Calculated properties

According to MACE-MPA-0 (machine-learned potential), Sc2MnRh3 in #65 has a G_Hill of 70.19 GPa, a polycrystalline Young's modulus (Hill) of 181.8 GPa, a Poisson's ratio (Hill) of 0.295, a speed of sound (longitudinal, polycrystalline) of 5.495 km/s, an isotropic aggregate VS of 2.962 km/s and a ΘD (elastic) of 393.2 K.
At the DFT (LDA) level, AlIn2N2Sb in #8 shows a density of states within about 0.4 eV of the Fermi energy of 0.164 states/eV per atom.
At the DFT-PBEsol level, BaSrZnAs2 in #36 shows a theoretical max. energy gap near EF of 0.455 eV and a theoretical gap between the highest occupied and lowest unoccupied levels of 0.455 eV.
At the vdW-DF2 level, the (110) surface of TiCo2Si in Fm-3m (6.0 Å film) (remark: doubtful: it includes the strain energy of another functional's geometry) shows a specific surface energy of 1.4 J/m^2.